DFT results

| Crystal | Case | Theory | Remark | Result |
|---|---|---|---|---|
| amorphous In-Ga-Zn oxide (In:Ga:Zn = 1:4:1) | O atom (bonded to 2 Ga and 1 Zn; 2.95 Å from the defect) at interstitial H (charge -1; as H on metal; nearest metals Ga at 1.7 Å, Zn at 1.9 Å, Zn at 2.6 Å, Ga at 3.1 Å and Ga at 3.3 Å) | LAK on r²SCAN geometries | such values missed their lab check; a learned potential made the glass; usually not the lowest form at this charge | ¹⁷O quadrupolar coupling constant C_Q 4.23 MHz |
| non-crystalline In–Ga–Zn oxide with [In]:[Ga]:[Zn] = 3:2:1 | O atom (bonded to 2 In and 1 Ga; 2.80 Å from the defect) at an O vacancy holding one H (charge +1; as H on metal; the missing O was bonded to 2 In, 1 Ga and 1 Zn; nearest metals Ga at 1.9 Å, Zn at 2.1 Å, In at 2.3 Å, In at 2.7 Å and In at 3.2 Å) | r²SCAN | such values missed their lab check; a learned potential made the glass | ¹⁷O quadrupolar coupling constant C_Q 3.31 MHz; electric-field-gradient (EFG) asymmetry η 0.68 |
| a-In-Zn-O (cation ratio In:Zn = 1:5) | O atom (bonded to 2 In and 3 Zn; 2.66 Å from the defect) at an O vacancy holding two H (charge +2; as one H on metal and a hydroxyl; the missing O was bonded to 2 In and 2 Zn; nearest metals Zn at 1.8 Å, In at 2.4 Å, In at 2.4 Å, Zn at 2.8 Å and Zn at 3.6 Å) | r²SCAN | such values missed their lab check; a learned potential made the glass | ¹⁷O quadrupolar coupling constant C_Q 1.17 MHz; electric-field-gradient (EFG) asymmetry η 0.83 |
| a-In-Ga-O (cation ratio In:Ga = 2:1) | O atom (bonded to 3 In; 2.66 Å from the defect) at an O vacancy (charge +2; the missing O was bonded to 4 In; nearest metals In at 2.3 Å, In at 2.4 Å, In at 2.5 Å, In at 2.8 Å and In at 3.0 Å) | HSE06 on r²SCAN geometries | such values missed their lab check; a learned potential made the glass | ¹⁷O quadrupolar coupling constant C_Q 5.70 MHz |
| a-Ga-Zn-O (cation ratio Ga:Zn = 1:1) | O atom (neighbours Ga at 1.81 Å (which has 4 O), Zn at 1.89 Å (4 O), Ga at 1.90 Å (3 O); 2.96 Å from the defect) at an O vacancy (charge 0; the missing O was bonded to 1 Ga and 2 Zn; nearest metals Ga at 1.5 Å, Zn at 1.8 Å, Zn at 2.1 Å, Ga at 2.8 Å and Ga at 3.3 Å) | r²SCAN | such values missed their lab check; a learned potential made the glass | ¹⁷O quadrupolar coupling constant C_Q 5.33 MHz; electric-field-gradient (EFG) asymmetry η 0.52 |
| a-In-Zn-O (cation ratio In:Zn = 2:1) | O atom (bonded to 4 In; 3.15 Å from the defect) at interstitial H (charge +1; as a hydroxyl; nearest metals In at 2.7 Å, In at 2.8 Å, Zn at 2.8 Å, In at 2.9 Å and In at 3.1 Å) | HSE06 on r²SCAN geometries | such values missed their lab check; a learned potential made the glass | ¹⁷O quadrupolar coupling constant C_Q 3.01 MHz |
| a-In-Ga-O (cation ratio In:Ga = 1:5) | O atom (bonded to 3 Ga at 1.89 to 1.95 Å), defect-free, quenched sample 5 | r²SCAN with semicore states | such values missed their lab check; a learned potential made the glass | ¹⁷O quadrupolar coupling constant C_Q 6.43 MHz |
| amorphous Ga-Zn oxide (Ga:Zn = 2:1) | O atom (bonded to 1 Ga and 3 Zn at 1.93 to 2.09 Å), defect-free, quenched sample 8 | r²SCAN with semicore states | such values missed their lab check; a learned potential made the glass | ¹⁷O quadrupolar coupling constant C_Q -1.41 MHz |
| a-In-Ga-O (cation ratio In:Ga = 1:2) | O atom (bonded to 3 Ga; 3.10 Å from the defect) at an O vacancy (charge +2; the missing O was bonded to 1 In and 2 Ga; nearest metals Ga at 2.1 Å, Ga at 2.4 Å, Ga at 2.8 Å, In at 3.2 Å and Ga at 3.4 Å) | HSE06 on r²SCAN geometries | such values missed their lab check; a learned potential made the glass; includes a lasting rearrangement of the glass | ¹⁷O quadrupolar coupling constant C_Q 6.38 MHz |
| amorphous In-Ga-Zn oxide (In:Ga:Zn = 2:3:1) | O atom (bonded to 1 In, 2 Ga and 1 Zn; 2.60 Å from the defect) at interstitial H (charge -1; as H on metal; nearest metals In at 1.9 Å, In at 1.9 Å, In at 2.8 Å, Ga at 3.0 Å and Ga at 3.1 Å) | r²SCAN | such values missed their lab check; a learned potential made the glass; usually not the lowest form at this charge; includes a lasting rearrangement of the glass | ¹⁷O quadrupolar coupling constant C_Q -2.16 MHz; electric-field-gradient (EFG) asymmetry η 0.29 |
| a-In-Zn-O (cation ratio In:Zn = 5:1) | O atom (bonded to 4 In; 2.39 Å from the defect) at an O vacancy with one H 2.3 Å away (charge -1; as H on metal; the missing O was bonded to 1 In and 2 Zn; the metals nearest to the vacant site are Zn at 1.5 Å, Zn at 1.6 Å, In at 1.8 Å, In at 3.0 Å and In at 3.7 Å) | HSE06 on r²SCAN geometries | such values missed their lab check; a learned potential made the glass; it may ionize in a larger cell; metals trap two of the electrons, and in HSE06 such forms are almost never as stable as charge +1 | ¹⁷O quadrupolar coupling constant C_Q 3.04 MHz |
| a-Ga-Zn-O (cation ratio Ga:Zn = 1:2) | O atom (bonded to 1 Ga and 3 Zn; 2.82 Å from the defect) (the lower in coupling of 2 such) at an O vacancy (charge 0; the missing O was bonded to 4 Zn; nearest metals Zn at 1.5 Å, Zn at 1.6 Å, Zn at 1.9 Å, Zn at 2.2 Å and Zn at 3.1 Å) | LAK on r²SCAN geometries | such values missed their lab check; a learned potential made the glass | ¹⁷O quadrupolar coupling constant C_Q -3.10 MHz |
| amorphous In-Zn oxide (In:Zn = 1:1) | O atom (bonded to 3 In and 1 Zn at 2.02 to 2.24 Å), defect-free, quenched sample 6 | LAK on r²SCAN geometries | such values missed their lab check; a learned potential made the glass | ¹⁷O quadrupolar coupling constant C_Q 2.20 MHz |
| non-crystalline In–Ga–Zn oxide with [In]:[Ga]:[Zn] = 10:1:1 | O atom (bonded to 3 In and 1 Ga at 1.94 to 2.29 Å), defect-free, quenched sample 5 | LAK on r²SCAN geometries | such values missed their lab check; a learned potential made the glass | ¹⁷O quadrupolar coupling constant C_Q 4.49 MHz |
| non-crystalline In–Ga–Zn oxide with [In]:[Ga]:[Zn] = 5:1:6 | O atom (bonded to 1 In and 3 Zn; 3.44 Å from the defect) at an O vacancy (charge 0; the missing O was bonded to 2 In and 1 Ga; nearest metals In at 1.6 Å, Ga at 1.7 Å, In at 2.4 Å, Zn at 3.3 Å and In at 3.6 Å) | r²SCAN | such values missed their lab check; a learned potential made the glass; it may ionize in a larger cell | ¹⁷O quadrupolar coupling constant C_Q -3.32 MHz; electric-field-gradient (EFG) asymmetry η 0.76 |
| a-In-Ga-O (cation ratio In:Ga = 3:1) | O atom (bonded to 3 In and 1 Ga at 1.97 to 2.20 Å), defect-free, quenched sample 5 | LAK on r²SCAN geometries | such values missed their lab check; a learned potential made the glass | ¹⁷O quadrupolar coupling constant C_Q 1.43 MHz |